DFT results

When an adlayer of atomic C on Mo(111) (1.2 nm² cell) is calculated with optB88-vdW//rev-vdW-DF2, the integral formation energy per adsorbate at 0.8 nm⁻², CH4(g)/H2(g) references is 1.20 eV.

When an adlayer of BH on Ru(10-15) (1.35 nm² cell) is calculated with rev-vdW-DF2 (remark: lies above a mixture of thinner and denser layers in rev-vdW-DF2), the integral formation energy per adsorbate at 8.9 nm⁻², BH3(g)/H2(g) references is -2.00 eV.

We ran optB88-vdW//rev-vdW-DF2 on an adlayer of SiCl on Mo/Si-terminated tetragonal MoSi2(110) (1.25 nm² cell) (remark: not checked against measurements; at best metastable in rev-vdW-DF2) and found that its Ē_f per adsorbate (θ = 8.8 nm⁻², zero of energy: SiH4(g), HCl(g), H2(g)) is -1.26 eV.

We ran rev-vdW-DF2 on Br overlayer of adatoms on Si-terminated NbSi2(10-12) (cell cross-section 1.53 nm^2) (remark: not checked against measurements; the surface itself rearranges; may be far too high, as forms that rebuild the surface were set aside) and found that its mean energy of formation per adsorbate from Br2(g) at 10.4 per nm² is -1.36 eV.

We ran optB88-vdW//rev-vdW-DF2 on the H* adlayer on C54-TiSi2(131) (Si/Ti termination, a < b < c) (cell cross-section 1.11 nm^2) (remark: not checked against measurements; the surface itself rearranges) and found that its mean energy of formation per adsorbate from H2(g) at 21.7 per nm² is -0.10 eV and its mean energy of formation per adsorbate from H2(g) at 23.5 per nm² is -0.05 eV.

When Al adatom layer on the (211) face of rhodium (cell cross-section 1.07 nm^2) is calculated with r2SCAN+rVV10//rev-vdW-DF2 (remark: not checked against measurements; lies above a mixture of thinner and denser layers in rev-vdW-DF2; the slab's lower magnetic state isn't used), the adlayer formation energy per adsorbate at 9.4/nm², with bulk Al as the reference state is -1.84 eV, the adlayer formation energy per adsorbate at 12.2/nm², with bulk Al as the reference state is -1.61 eV and the adlayer formation energy per adsorbate at 13.1/nm², with bulk Al as the reference state is -1.51 eV.

When EtCp-covered NiSi(111) with Ni/Si termination (cell cross-section 1.16 nm^2) is calculated with rev-vdW-DF2 (remark: not checked against measurements), the integral formation energy per adsorbate at 0.9 nm⁻², CH4(g)/H2(g) references is 5.17 eV, the integral formation energy per adsorbate at 1.7 nm⁻², CH4(g)/H2(g) references is 5.24 eV, the integral formation energy per adsorbate at 2.6 nm⁻², CH4(g)/H2(g) references is 5.26 eV, the integral formation energy per adsorbate at 3.5 nm⁻², CH4(g)/H2(g) references is 5.91 eV and the integral formation energy per adsorbate at 4.3 nm⁻², CH4(g)/H2(g) references is 6.45 eV.

We ran rev-vdW-DF2 on an adlayer of NH2 on Si-terminated TaSi2(10-12) (1.53 nm² cell) (remark: not checked against measurements; the surface itself rearranges; lies above a mixture of thinner and denser layers in rev-vdW-DF2) and found that its integral formation energy per adsorbate at 13.8 nm⁻², NH3(g)/H2(g) references is -0.39 eV.

When CHC adsorbed on Ru/Si-terminated CsCl-type RuSi(110) (cell cross-section 0.97 nm^2) is calculated with RPBE//rev-vdW-DF2 (remark: not checked against measurements; the surface itself rearranges), the integral formation energy per adsorbate at 11.3 nm⁻², CH4(g)/H2(g) references is 4.99 eV.

We ran rev-vdW-DF2 on an adlayer of Cp on Al/Sc-terminated Al3Sc(111) (cell cross-section 1.16 nm^2) (remark: not checked against measurements; at best metastable in rev-vdW-DF2; a forced packing, past saturation) and found that its integral formation energy per adsorbate at 4.3 nm⁻², CH4(g)/H2(g) references is 5.43 eV.

We ran rev-vdW-DF2 on N overlayer of adatoms on Al-terminated Al3Ta(110) (cell cross-section 1.4 nm^2) (remark: not checked against measurements) and found that its mean energy of formation per adsorbate from N2(g) at 0.7 per nm² is -0.85 eV and its mean energy of formation per adsorbate from N2(g) at 2.2 per nm² is -1.00 eV.

We ran rev-vdW-DF2 on CHC on Al-terminated theta-CuAl2(001) (cell cross-section 1.46 nm^2) (remark: not checked against measurements; the surface itself rearranges) and found that its integral formation energy per adsorbate at 2.7 nm⁻², CH4(g)/H2(g) references is 3.33 eV, its integral formation energy per adsorbate at 6.2 nm⁻², CH4(g)/H2(g) references is 3.35 eV and its integral formation energy per adsorbate at 10.9 nm⁻², CH4(g)/H2(g) references is 3.71 eV.

We ran rev-vdW-DF2 on O overlayer of adatoms on Si-terminated Mo3Si(110) (cell cross-section 1.35 nm^2) (remark: not checked against measurements; the surface itself rearranges; lies above a mixture of thinner and denser layers in rev-vdW-DF2) and found that its mean energy of formation per adsorbate from O2(g) at 17.7 per nm² is -3.00 eV.

When an adlayer of Me-amd on Al/Rh-terminated RhAl(110) (1.01 nm² cell, Me-amd: N,N'-dimethylacetamidinate) is calculated with r2SCAN+rVV10//rev-vdW-DF2 (remark: not checked against measurements), the Ē_f per adsorbate (θ = 1.0 nm⁻², zero of energy: CH4(g), NH3(g), H2(g)) is 3.62 eV, the Ē_f per adsorbate (θ = 2.0 nm⁻², zero of energy: CH4(g), NH3(g), H2(g)) is 3.64 eV, the Ē_f per adsorbate (θ = 3.0 nm⁻², zero of energy: CH4(g), NH3(g), H2(g)) is 3.76 eV and the Ē_f per adsorbate (θ = 4.0 nm⁻², zero of energy: CH4(g), NH3(g), H2(g)) is 3.92 eV.

When O adatom layer on the (111) face of copper (cell cross-section 0.9 nm^2) is calculated with r2SCAN+rVV10//rev-vdW-DF2 (remark: the surface itself rearranges; may be too high, as it was run without spin; may be far too high, as forms that rebuild the surface were set aside), the mean energy of formation per adsorbate from O2(g) at 12.2 per nm² is -1.21 eV.

When an acac overlayer on the mixed Co/Si termination of CoSi2(110) (1.21 nm² cell, acac: acetylacetonate) is calculated with rev-vdW-DF2 (remark: not checked against measurements), the Ē_f per adsorbate (θ = 0.8 nm⁻², zero of energy: CH4(g), H2O(g), H2(g)) is 3.56 eV, the Ē_f per adsorbate (θ = 1.6 nm⁻², zero of energy: CH4(g), H2O(g), H2(g)) is 3.55 eV, the Ē_f per adsorbate (θ = 2.5 nm⁻², zero of energy: CH4(g), H2O(g), H2(g)) is 3.96 eV, the Ē_f per adsorbate (θ = 3.3 nm⁻², zero of energy: CH4(g), H2O(g), H2(g)) is 4.31 eV and the Ē_f per adsorbate (θ = 4.9 nm⁻², zero of energy: CH4(g), H2O(g), H2(g)) is 4.95 eV.

We ran r2SCAN+rVV10//rev-vdW-DF2 on an adlayer of atomic Br on Si-terminated HfSi(210) (axes b < c < a) (1.07 nm² cell) (remark: not checked against measurements; at best metastable in rev-vdW-DF2; may be far too high, as forms that rebuild the surface were set aside) and found that its mean energy of formation per adsorbate from Br2(g) at 11.2 per nm² is -1.31 eV.

When an atomic Br adlayer on Si-terminated TiSi(210) (b < c < a) (cell cross-section 0.97 nm^2) is calculated with RPBE//rev-vdW-DF2 (remark: not checked against measurements; at best metastable in rev-vdW-DF2; lies above a mixture of thinner and denser layers in rev-vdW-DF2), the mean energy of formation per adsorbate from Br2(g) at 11.3 per nm² is -0.46 eV.

We ran rev-vdW-DF2 on an adlayer of OH on Al-terminated RuAl(100) (1.07 nm² cell) (remark: not checked against measurements; at best metastable in rev-vdW-DF2; lies above a mixture of thinner and denser layers in rev-vdW-DF2) and found that its integral formation energy per adsorbate at 15.8 nm⁻², H2O(g)/H2(g) references is -1.07 eV.